DFT results

MACE-MPA-0 (machine-learned potential) gives Pd3Ru2PtSi3 (space group Amm2) (-1% biaxial strain in the (001) plane) a strain energy of 1.994 meV per atom and an avg. in-plane stress (+ = tension) of -2.286 GPa. PBE+D3 gives Se (space group P3121) (-0.75% biaxial strain in the (0001) plane) a strain energy of 0.588 meV per atom and an avg. in-plane stress (+ = tension) of -0.186 GPa. MACE-MPA-0 (machine-learned potential) predicts that In$_{2}$CdSe$_{4}$ (space group P$\bar{4}$2m, no. 111) ((001)-plane biaxial strain: +0.5%) has a strain energy of 0.191 meV per atom and an avg. in-plane stress (+ = tension) of 0.199 GPa. revTPSS gives ScLiSTe (space group Pmm2, no. 25) ((001)-plane biaxial strain: -2%) a strain energy of 7.767 meV per atom and an avg. in-plane stress (+ = tension) of -2.641 GPa. CHGNet 0.3.0 (machine-learned potential) gives TlCu2TaS4 (space group Ama2) (+2.4% biaxial strain in the (001) plane) a strain energy of 2.178 meV per atom and an avg. in-plane stress (+ = tension) of 0.538 GPa. DFT (PBEsol) predicts that MgK$_{2}$H$_{4}$ (space group I4/mmm, no. 139) ((001)-plane biaxial strain: +1.2%) has a strain energy of 0.782 meV per atom and an avg. in-plane stress (+ = tension) of 0.667 GPa. DFT-LDA gives AlCoMnNb (space group F$\bar{4}$3m, no. 216) ((001)-plane biaxial strain: -1%) a strain energy of 3.385 meV per atom and an avg. in-plane stress (+ = tension) of -4.342 GPa. PET-MAD-S 1.6 (machine-learned potential) gives cubic TiLaO$_{3}$ (space group Pm$\bar{3}$m, no. 221) ((001)-plane biaxial strain: +2.4%) a strain energy of 14.00 meV per atom and an avg. in-plane stress (+ = tension) of 7.451 GPa.